First-principles data

Na$_{3}$Mg$_{2}$Zn$_{2}$Al$_{3}$S$_{10}$ in I$\bar{4}$2d, #122 / DFT-r2SCAN / strain at the best match to InP(001) that keeps its symmetry 0.5 % / smallest cell that fits InP(001) within 2% 35 Å² / strain at the best simple match to InP(001) that keeps its symmetry 0.5 % / strain at the best simple match to InP(001) 0.5 %
Na$_{5}$Mg$_{6}$Zn$_{4}$Al$_{5}$S$_{20}$ in I$\bar{4}$, #82 / DFT-r2SCAN / strain at the best match to InP(001) that keeps its symmetry 0.5 % / smallest cell that fits InP(001) within 2% 35 Å² / strain at the best simple match to InP(001) that keeps its symmetry 0.5 % / strain at the best simple match to InP(001) 0.5 %